elementary step MoO2(acac)* → MoO2* + acac* over the Mo(110) slab, acac: acetylacetonate / rev-vdW-DF2 (remark: the barrier may be too low, as DFT didn't follow the whole path; an earlier saddle may be higher) / TS Mo···C distance (bond cleavage) 3.12 Å / TS imaginary mode frequency with a frozen slab (absolute value) 40 1/cm / transition-state net Bader charge of the adsorbate -2.56 e / zero-point energy correction to the forward activation energy 0.04 eV
gas-phase ligand exchange between WCl5 and SiH2I2 to form WCl4I and SiH2ClI / PW6B95-D3(BJ)//ωB97X-D3(BJ) (remark: not checked against measurements; strong spin-orbit coupling is left out) / enthalpy of the doublet transition state relative to the separated reactants at 298 K 36.8 kJ mol⁻¹
hydroxylated α-cristobalite SiO2(101) (single silanols, 4.9 OH/nm²), N atom (in C6H17HfN2O; bonded to 2 C and Hf; one of 2 alike) of the adsorbed product of the step O-Hf(NEtMe)3* + H2O → O-Hf(NEtMe)2(OH)* + HNEtMe (earlier: Hf(NEtMe)4 binds at O-H and loses NEtMe as HNEtMe), coverage 0.61 per nm² / r²SCAN ΔSCF on r²SCAN+rVV10 geometries (remark: not checked against measurements; the product may have lower forms) / N 1s binding energy shift vs. N bound to 2 C and Hf in gaseous TEMAH -0.05 eV / N 1s binding energy shift excluding final-state screening, with respect to N bonded to 2 C and Hf in gas-phase TEMAHf 0.37 eV / N 1s core-level shift (final-state part only) vs. N bonded to 2 C and Hf in gas-phase tetrakis(ethylmethylamino)hafnium -0.42 eV
aqueous-phase reaction of SiH(NH2)2–NHSiH3 (hydrogen-rich nitride or polysilazane cluster model) with HF plus H3O⁺ that breaks the Si–N bond, 3 further explicit waters, etchant at 1 mol/L, its parts already together, associative path / r²SCAN-D4/SMD//B3LYP-D4 (remark: this method missed its lab check; the change with temperature is unreliable; probably overstates the barrier, as another protonated group would leave first; ωB97M-V's Si-N barriers are far below those from measured etch rates) / base-10 logarithm of the per-bond Eyring rate in s⁻¹ at 80 °C and a pre-associated etchant concentration of 1 mol L⁻¹ 10.1
amorphous Al2O3 with 7.2 OH per nm², reaction [C4H9O3P]H* + Ru(EtCp)2 → [C4H9O3P]Ru(EtCp)* + EtCpH (Ru(EtCp)2 = bis(ethylcyclopentadienyl)ruthenium) at a full inhibitor layer of butylphosphonic acid (bound by BuPO3H2 + OH* → PC4H10O3* + H2O; 5.4 per nm²), less one molecule per cell,, 1.11 nm² cell, gas at 10 Pa / transition-state theory on ωB97M-V//r²SCAN+rVV10 (remark: not checked against measurements; one patch of a glass that a learned potential made; the reference layer relaxed to a lower form; the slab has a lower form; with estimated vibrations) / Arrhenius activation energy Ea with the adsorbed state as initial state, T = 250 °C 2.69 eV / log10 of the first-order rate constant for reaction of the adsorbed species, in s⁻¹, at 250 °C -14.0 / log10(k_−1/s⁻¹) for the reverse step at 250 °C 4.7 / Ea for desorption of the gaseous product (Arrhenius, 250 °C) 0.51 eV / log10 of the first-order rate constant for desorption of the gaseous product in s⁻¹ at 250 °C 12.0 / log10 of the reaction probability per surface collision at 250 °C -23.4
S in place of one Ir atom 2.3 Å below the Al/Ir-terminated IrAl(110) surface, S relaxes off the site / RPBE on rescaled rev-vdW-DF2 geometries (remark: the same calculation in rev-vdW-DF2 missed its lab check on pure metals; metastable, as the impurity lies over 1 eV lower away from the site) / substitution energy of S for Ir (S referenced to gas-phase H2S minus H2, Ir to solid Ir) 3.14 eV / energy change on moving the impurity to this site from an equivalent site 4.4 Å below the surface -0.98 eV
amorphous Si3N4 surface with 4.3 NH2 nm⁻² and 4.3 NH nm⁻², reaction NH2* + PhSH → SPh* + NH3 (PhSH = benzenethiol), 1.16 nm² cell, gas at 10 Pa / transition-state theory on ωB97M-V//r²SCAN+rVV10 (remark: r2SCAN+rVV10 missed its lab check on sticking probabilities; a lower path may exist; its edge-sharing tetrahedra may be unusually reactive; one patch of a glass that a learned potential made; the slab has a lower form) / log10 of net reaction events per site per second at 150 °C, disregarding competing reactions -4.7 / log10 of net reaction events per site per second at 250 °C, disregarding competing reactions -4.0 / log10 of net reaction events per site per second at 350 °C, disregarding competing reactions -3.5 / log10 of net reaction events per site per second at 450 °C, disregarding competing reactions -3.2
monoclinic hafnium oxide, P incorporated on the O sublattice (PO), on the O site with 4 Hf neighbours at a mean 2.20 Å, net spin 0 μB at charge +5 and 1 μB at charge +4, in a metastable form at charge +5 / HISS (remark: it has rearranged away from the named sites; one charge is never the lowest (negative U); an unsure charge correction; this method missed its lab check) / (5+/4+) transition level above the valence band 2.78 eV / (5+/4+) transition level below the conduction band 3.80 eV
Sc-doped, O-deficient tetragonal ZrO2 (P42/nmc) with Sc on 6.25% of cation sites and compensating vacancies on 1.56% of O sites, clamped to the polar phase's (111) plane at -3% biaxial strain, in its own lowest orientation, one quasi-random Zr30Sc2O63 cell / LDA (remark: not checked against measurements; the tetragonal cell is distorted, and is tetragonal only on average) / shortest edge length of the pseudo-cubic unit cell 5.016 Å / median of the three pseudocubic lattice parameters 5.020 Å / pseudocubic long-axis length 5.105 Å
amorphous Ga2O3, Ga atom (neighbours O at 1.87, 1.87, 1.93, 1.96 and 2.09 Å; nearest metal Ga at 2.96 Å; 4.58 Å from the defect) at an O vacancy holding one H (charge 0; as H on metal; the missing O was bonded to 3 Ga; nearest metals Ga at 1.8 Å, Ga at 2.0 Å, Ga at 2.2 Å, Ga at 3.2 Å and Ga at 3.3 Å) / r2SCAN (remark: not checked against measurements; a learned potential made the glass; this method's Ga and In couplings were 30 to 70% too small in two measured radicals; the isotropic part lacks core polarization; this form is never the stable one in HSE06) / ⁶⁹Ga isotropic HFC constant 41.5 MHz / smallest-magnitude principal component of the ⁶⁹Ga HFC tensor 40.5 MHz / principal value of A(⁶⁹Ga) with the second-largest magnitude 41.5 MHz / ⁶⁹Ga HFC tensor principal value of greatest magnitude 42.5 MHz
iPr-amd adsorbed on Si-terminated CoSi2(111), iPr-amd: N,N'-diisopropylacetamidinate / RPBE//rev-vdW-DF2 (remark: the same calculation in rev-vdW-DF2 missed its lab check) / formation energy referenced to gas-phase CH4, NH3 and H2 8.76 eV
a free-standing (011) film of 12 cation layers cut from polar orthorhombic (Pca21) Hf0.5Zr0.5O2, polar axis c, Hf and Zr in alternate planes, bare, faces named by its polarization as cut / r²SCAN+rVV10 (remark: not checked against measurements; the film left that phase as it relaxed, and what it became depends on the search) / average bond length d_avg in cation layer 1 counted from the face on the positive side of the polarization 2.110 Å / average bond length d_avg in cation layer 2 counted from the face on the positive side of the polarization 2.136 Å / average bond length d_avg in cation layer 3 counted from the face on the positive side of the polarization 2.115 Å / average bond length d_avg in cation layer 4 counted from the face on the positive side of the polarization 2.126 Å / average bond length d_avg in cation layer 5 counted from the face on the positive side of the polarization 2.120 Å / average bond length d_avg in cation layer 6 counted from the face on the positive side of the polarization 2.123 Å
amorphous In-Zn-O with In:Zn = 1:1, H atom (of a hydroxyl; nearest O at 0.970 and 2.08 Å; its O has Zn at 2.06 Å (which has 4 O), In at 2.30 Å (6 O), In at 2.37 Å (6 O)) at interstitial H (charge -1; as a hydroxyl; nearest metals Zn at 2.7 Å, In at 2.7 Å, In at 2.8 Å, Zn at 2.8 Å and In at 3.0 Å) / r2SCAN (remark: such values missed their lab check, which had only other elements; a learned potential made the glass; it may ionize in a larger cell; metals trap two of the electrons, and in HSE06 such forms are almost never as stable as charge +1; includes a lasting rearrangement of the glass) / ²H quadrupole coupling constant C_Q 0.283 MHz / asymmetry ηQ of the quadrupole coupling tensor 0.02
otherwise clean In0.5Ga0.5P(110), reaction H* + H* → H2(g) (recombinative desorption) at two bonded surface atoms (Ga-H and P-H), 1.36 nm² cell / r²SCAN+rVV10 (remark: this method missed its lab check on barriers; a higher saddle may lie on the way; one random arrangement of the alloy) / Ea 1.61 eV / reverse barrier from the adsorbed products 1.30 eV
amorphous Al2SiO5 network, reaction Si-O + H2O → Si-OH + H-O of one molecule with one Si-O bond, at one 1.57 Å bond picked for a low transition state, with the attacked Si bonded to 4 O, and the leaving O to 1 Si and 1 Al at an angle of 147° to the bond / PBE0-D3(BJ) on r²SCAN+rVV10 geometries (remark: a learned potential made the glass) / computed zone-centre energy gap of the cell prior to the molecule's arrival 6.51 eV / computed supercell band gap at Γ with the unreacted molecule nearby 6.39 eV
(10-14) MgCl2, reaction Mg(NH2)2* → Mg vacancy + Mg(NH2)2(g) at a top Mg atom (originally bonded to 5 Cl), 1.56 nm² cell / rev-vdW-DF2//r²SCAN+rVV10 (remark: not checked against measurements) / energy to desorb the etch product 4.06 eV
aqueous wet-etch step in which HF breaks the Ge-H bond of GeH2(GeH3)-H (a cluster model for germanium), 3 further explicit waters, etchant at 1 mol/L, direct path with no adduct / LC-ωPBE-D3(BJ)/SMD//B3LYP-D4 (remark: this method missed its lab check) / G(reactant complex) − G(separated reactants) at 25 °C 28.2 kJ mol⁻¹ / free energy barrier measured from the isolated reactants at 25 °C for forming Ge–F and breaking Ge–H with 4 H transfers 147.2 kJ mol⁻¹ / Gibbs energy ΔG of the post-reactive complex relative to the reactants at infinite separation (25 °C) 20.6 kJ mol⁻¹
monoclinic ZrO2(-111) hydroxylated to 4.5 bridged OH groups/nm², surface Zr atom (bonded to 8 O; 1.9 Å below the adsorbate-free surface's top heavy atom) beside reacted B2H6 (rearranged), coverage 0.75 per nm² / PBEsol ΔSCF on r²SCAN+rVV10 geometries (remark: its lab check passed, but had no case like this; its calibration, in a metal, may not carry over; other products may be lower; less sure for a transition metal in a compound) / binding energy Eb of the zirconium 3d5/2 level with respect to the vacuum level of the surface without adsorbates (calibrated to one measured line) 186.00 eV
F-doped silicon oxide (SiOF) with 7 at.% F (amorphous Si36F8O68 model), one Cl2 molecule, at one cell's bottleneck, in a ring of 9 Si and 9 O atoms, centred 2.36 Å from the nearest atom of the undisturbed glass, closest contact Cl to O 2.72 Å, at the transition state / r²SCAN+rVV10 (remark: the glass is a bond-switching model) / QTAIM charge of the molecule 0.01 e / bond length of the molecule 1.965 Å / maximum atomic displacement of the glass 0.84 Å / strain energy E_strain of the host glass 0.62 eV
cubic strontium titanate (#221), Cu incorporated on the Sr sublattice (CuSr), with the pure elements as reservoirs / r²SCAN with HSE06 band edges (remark: not checked against measurements) / energy of defect formation with the Fermi level at the gap centre 6.88 eV / most stable charge state with the Fermi level at midgap 0.00 e
TiN (100), bare, H2O adsorbed on a full inhibitor layer of 3-hexyne (bound by hexyne → C6H9* + ½ H2; 2.8 per nm²), 1.78 nm² cell, gas at 10 Pa / transition-state theory on r²SCAN+rVV10 (remark: this method missed its lab check on layers' densities and losses) / log10(θ) at adsorption-desorption equilibrium for the intact molecule, 250 °C, reactions ignored -1.5
reaction Ru(Me-amd)2(CO)2(g) + 2 BH3(g) → Ru(s) + 2 BH2N(C(CH3)(NCH3))(CH3)(g) + 2 CO(g) + H2(g), Me-amd: N,N'-dimethylacetamidinate / RPBE//rev-vdW-DF2 (remark: this method missed its lab check, putting depositions too far uphill) / reaction energy without zero-point or thermal corrections -1.71 eV / Gibbs free energy of reaction at 200 °C and 1 bar partial pressure of each gas -3.06 eV / Gibbs free energy of reaction at 300 °C and 1 bar partial pressure of each gas -3.33 eV / Gibbs free energy of reaction at 400 °C and 1 bar partial pressure of each gas -3.58 eV
first transition state in the aqueous oxidation of the Si-H bond of Si(GeH3)(SiH3)(OH)-H (a cluster model of SiGe) by HO2⁻, 3 further explicit waters, etchant at 1 mol/L, multistep oxidation; at this point: Si-O forms / ωB97M-V/SMD//B3LYP-D4 / WBI of the Si–H bond to the leaving group 0.84 / IAO net charge q(Si) of the central atom 0.76 e / IAO partial charge of the leaving hydrogen atom -0.22 e / WBI(Si–O, forming) 0.19
electron-impact ion-pair formation from gas-phase RhCl(NH2) giving Rh(NH2)⁺ and Cl⁻ / B2GP-PLYP-D3(BJ)//ωB97X-D3(BJ) (remark: not checked against measurements; a ground state's spin is unsure) / thermochemical onset at 0 K 7.42 eV